PBEsol gives a (110)-cut slab of silver(I) chloride (thickness ≈ 10 Å, Cu substituted for the outermost Ag) a mean nearest-neighbour distance of 2.449 angstrom, a separation of the outermost nuclei along the surface normal of 7.452 angstrom and a nearest-neighbor distance between a substituted site and the rest of the film of 2.190 angstrom.

PBEsol predicts that the (11-20) surface of CSi7 (P3m1) (9.1 Å film) has a mean nearest-neighbour distance of 2.156 angstrom, a vertical distance between the film's topmost and bottommost nuclei of 8.109 angstrom and a shortest interatomic contact of 1.795 angstrom.

PBE predicts that the (110) surface of GeSiO4 (C2221) (5.1 Å film) has a mean nearest-neighbour distance of 1.669 angstrom, a vertical distance between the film's topmost and bottommost nuclei of 2.392 angstrom and a shortest interatomic contact of 1.634 angstrom.

PBE gives the (112̄0) surface plane of TiNb₃C₂N₂ (P6̄m2) (film thickness 6.1 Å) a mean nearest-neighbour distance of 2.059 angstrom, a vertical distance between the film's topmost and bottommost nuclei of 4.512 angstrom and a shortest interatomic contact of 1.938 angstrom.

rev-vdW-DF2 predicts that a 2D sheet of orthorhombic germanium(II) sulfide (1-layer) has a mean nearest-neighbour distance of 2.415 angstrom, a separation of the outermost nuclei along the surface normal of 2.577 angstrom, an a of 3.677 angstrom and a b of 4.319 angstrom.

PBE+D3(BJ) gives a sheet of InS (P63/mmc) (3 layers) a mean nearest-neighbour distance of 2.535 angstrom, a separation of the outermost nuclei along the surface normal of 21.35 angstrom and an average spacing between adjacent layers of 8.084 angstrom.

PBEsol gives the (112̄0) surface plane of RbSmTe₂ (R3̄m) (film thickness 4.6 Å) a mean nearest-neighbour distance of 3.158 angstrom, a vertical distance between the film's topmost and bottommost nuclei of 2.614 angstrom and a shortest interatomic contact of 3.002 angstrom.

PBE predicts that a (100)-cut slab of iridium ditelluride (thickness ≈ 10 Å, S substituted for the outermost Te) has a mean nearest-neighbour distance of 2.521 angstrom, a separation of the outermost nuclei along the surface normal of 7.934 angstrom and a nearest-neighbor distance between a substituted site and the rest of the film of 2.368 angstrom.

PBE gives the (112̄0) surface plane of Pb₃C₂Ge (P3m1) (film thickness 6.0 Å) a mean nearest-neighbour distance of 2.130 angstrom, a vertical distance between the film's topmost and bottommost nuclei of 5.208 angstrom and a shortest interatomic contact of 1.275 angstrom.

r2SCAN gives the (112̄0) surface plane of yttrium monoaluminate (R3̄c) (film thickness 10.5 Å) a mean nearest-neighbour distance of 1.932 angstrom, a vertical distance between the film's topmost and bottommost nuclei of 9.780 angstrom and a shortest interatomic contact of 1.810 angstrom.

PBEsol gives the (112̄0) surface plane of Cs₂TiCl₃Br₃ (R3m) (film thickness 14.8 Å) a mean nearest-neighbour distance of 2.662 angstrom, a vertical distance between the film's topmost and bottommost nuclei of 14.57 angstrom and a shortest interatomic contact of 2.285 angstrom.

PBEsol gives the (100) surface of Zr2SiGe (Pmn21) (7.6 Å film) a mean nearest-neighbour distance of 2.578 angstrom, a vertical distance between the film's topmost and bottommost nuclei of 5.941 angstrom and a shortest interatomic contact of 2.458 angstrom.